Computed values

formula & space group & case & functional & remark & result \\
\hline
elementary step cyclo[C(O)CH2CH2CCHCH2CH2CH]* + O* -> cyclo[C(O)CCH2CH2CHCCH2CH2]* + OH* on the Pt(111) surface & - & - & rev-vdW-DF2 & not checked against measurements & reaction energy E_rxn, non-interacting separate adsorbates -0.08 eV \\
amorphous oxide with a metal composition of In:Ga:Zn = 1:3:6 & - & O atom (bonded to 1 In and 3 Zn; 3.34 Å from the defect) at interstitial H (charge -1; as a hydroxyl; nearest metals Ga at 2.5 Å, Zn at 2.7 Å, Ga at 2.8 Å, Zn at 2.9 Å and In at 2.9 Å) & HSE06 on r2SCAN geometries & such values missed their lab check; a learned potential made the glass; metals trap two of the electrons, and in HSE06 such forms are almost never as stable as charge +1; includes a lasting rearrangement of the glass & ¹⁷O quadrupole coupling constant (C_Q) -2.33 MHz \\
Cs adatom on suspended single-layer 1H-MoS2 with a single Re_Mo substitution & - & - & rev-vdW-DF2 on r2SCAN+rVV10 geometries & not checked against measurements; assumes that the spin changes freely & ΔE‡ for passage through the sheet, relative to the landing site 12.89 eV; penetration barrier through the sheet from the most stable site 12.93 eV \\
interstitial H near the interface of Si3N4 on Si(111) & - & 0.3 Å into the Si from interface 1, bonded to 1 N at charge +1, bonded to 1 Si at charge -1 & TASK & one site in one model; its depth differs with its charge; the same calculation in HSE06 missed its lab check & defect effective U parameter centered on charge state 0 -0.03 eV \\
α-cristobalite SiO2(101) with 4.9 single silanols per nm² & - & etch step (*O)3SiF + HF(g) + H2O(g) → (*O)2SiF2 + *OH + H2O(g) (HF breaking the Si-O back bond, with H2O as the proton's relay; biaxially strained by +4%), 1.76 nm² cell & ωB97M-V//r2SCAN+rVV10 & not checked against measurements & ΔEco-ads of the two molecules prior to reaction (negative means binding) -1.25 eV; reaction energy from the separated reactants to the separated products -0.31 eV; reaction energy ΔE = E(separated products) − E(separated reactants), best site found -0.46 eV; energy of the adsorbed products relative to the separated reactants, before desorption -0.94 eV; reaction energy of the product desorption step 0.63 eV \\
Na/Al co-substituted wurtzite ZnO with cation-site fractions of 25% Na and 25% Al & - & stress-free, one quasi-random Zn24Na12Al12O48 cell & DFT (PBEsol) & not checked against measurements & basal-plane static dielectric constant at fixed strain 9.13; static dielectric constant along c at fixed strain 9.49 \\
bare Si(111) reconstructed 2×2 with adatoms and rest atoms & - & surface Si atom (bonded to 3 Si, and to Si of the adsorbate; 1.1 Å below the adsorbate-free surface's top heavy atom) beside reacted SiH2Cl2 (split into ClH2Si (on Si) and Cl (on Si)), coverage 0.65 per nm² & PBEsol ΔSCF on r2SCAN+rVV10 geometries & its lab check passed, but had no case like this; the real surface's full reconstruction is left out; other products may be lower & binding energy Eb of the silicon 2p3/2 level with respect to the vacuum level of the surface without adsorbates (calibrated to one measured line) 104.27 eV; binding energy offset of the silicon 2p3/2 photoemission peak from the substrate's own peak 0.04 eV \\
hexagonal zirconium (Zr) & P63/mmc & chromium at an interstitial site & optB86b-vdW on r2SCAN geometries & - & local magnetic moment on Cr 0 μB \\